DFT-r2SCAN run on LiGa(SeO₃)₂ [No. 122] finished: maximum thickness-shear electromechanical coupling coefficient k² = 3.2 %, largest thin-film piezoelectric coefficient e31,f = 0.25 C/m2, maximum thin-film energy harvesting figure of merit = 1.0 GPa
r²SCAN+rVV10 run on NbS₂Br₂ [No. 12], at 300 K finished: lattice thermal conductivity κL in the a direction = 5.7 W/mK, κph ∥ b = 7.8 W/mK, lattice thermal conductivity κl in the c direction = 1.5 W/mK
r²SCAN+rVV10 run on Ba3In2P4 [Pnnm] finished: vibrational free energy at 50 K = 28 meV/atom, vibrational free energy at 100 K = 23 meV/atom, vibrational free energy at 200 K = 1 meV/atom, vibrational free energy at 298 K = -33 meV/atom, vibrational free energy at 600 K = -178 meV/atom, vibrational free energy at 1000 K = -430 meV/atom
DFT-r2SCAN run on Ca₂PtN₂ [No. 139], at 300 K finished: lattice thermal conductivity κL in the a direction = 8.7 W/mK, κph ∥ b = 8.7 W/mK, lattice thermal conductivity κl in the c direction = 12 W/mK